DFT (r2SCAN) run on Y11In6Ge4 (space group I4/mmm), (110) surface, ending in Y4In6Ge2 over Y4In and, on the other side, ending in Y4In over Y5Ge2 finished: mean surface energy γ = 1.21 J/m^2, mean direction-averaged surface stress (tensile positive) = 0.9 N/m
DFT (r2SCAN) run on SnPdPt₂ (100) (space group No. 123), outermost layer PtPd, subsurface PtSn finished: electron work function = 5.21 eV
DFT (r2SCAN) run on Zr4AlC2 (space group Cmcm), (021) surface, ending in Al over Zr and, on the other side, ending in Zr over C finished: mean surface energy γ = 2.28 J/m^2, mean direction-averaged surface stress (tensile positive) = 2.4 N/m
r²SCAN+rVV10 run on In₄Se₃S (space group No. 31) finished: exfoliation energy = 11.7 meV/Å², layer exfoliation energy (ΔE_exf) = 38 meV/atom, exfoliation energy from a more stable stacking = 24.9 meV/Å², monolayer ionization energy = 5.28 eV
r²SCAN+rVV10 with HSE06 band edges run on ZnMg₂Te₃ (space group No. 9), Zn-on-Te antisite defect, 4a position with (x, y, z) = (0.38, 0.08, 0.14) finished: number of singly occupied orbitals in the +2 charge state = 0.00, number of singly occupied orbitals in the +1 charge state = 1, number of singly occupied orbitals in the 0 charge state = 0.00, number of singly occupied orbitals in the -1 charge state = 1, number of singly occupied orbitals in the -2 charge state = 0.00
r²SCAN+U run on V₃CrO₉ (100) (space group No. 15), outermost layer a half-occupied layer of Cr, subsurface O finished: local magnetic moment of the topmost Cr atoms = 2.10 Bohr magnetons
DFT (r2SCAN) run on DyP₅ (101̄) (space group No. 11), outermost layer 2 P, subsurface DyP₂ finished: outward displacement of the outermost P atoms relative to the slab centre = -0.44 Å
r²SCAN with HSE06 band edges run on rhombohedral BaTiO3 (space group R3m), Ba vacancy, in the growth that favours it most finished: defect formation energy at mid-gap = 1.40 eV
DFT (r2SCAN) run on GaAl3P4 (space group P-43m), (110) surface, ending in Al2P2 over GaAlP2, from the bulk band edges finished: ionization energy = 5.82 eV
hybrid DFT (HSE06) run on 2H-WSe₂ (space group No. 194), pair made of Nb substituting for W and O substituting for Se finished: binding energy of the complex for p-type limit, E_F = E_v (positive if bound) = 0.34 eV, binding energy of the complex for E_F = E_v + E_g/2 (positive if bound) = 0.20 eV, binding energy of the complex for n-type limit, E_F = E_c (positive if bound) = 0.20 eV, binding energy of the complex for neutral defects (positive if bound) = 0.34 eV
DFT (r2SCAN) run on GaAl7O12 (space group R-3), (10-11) surface, ending in 4 O over 4 Al finished: outward displacement of the outermost O atoms relative to the slab centre = -0.06 Å
hybrid DFT (HSE06) run on SrCuScSe2S (space group Cmcm), Li on Sr's site finished: (1-/0) level relative to the valence band maximum = 0.02 eV, (1-/0) level's depth below the conduction band minimum = 1.59 eV
hybrid DFT (HSE06) run on m-HfO₂, pair made of Sc substituting for Hf and a Cu interstitial defect (remark: the host may rearrange around Sc_Hf(+1)) finished: binding energy of the complex for Fermi level at the host's own trapped hole's level (positive if bound) = 0.58 eV
hybrid DFT (HSE06) run on InRbCs₂P₂ (space group No. 72), Mg substituting for In (remark: further charges may be stable) finished: (1-/0) level relative to the valence band maximum = 0.34 eV, (1-/0) level's depth below the conduction band minimum = 1.21 eV
DFT (r2SCAN) run on orthorhombic LaInO3 (space group Pnma), self-trapped electron (remark: no self-trapped carrier was found) finished: self-trapping energy = 0.00 eV
DFT (r2SCAN) run on EuB₂H₈ (010) (space group No. 60), outermost layer 2 H, subsurface Eu finished: local magnetic moment of the topmost Eu atoms = 6.75 Bohr magnetons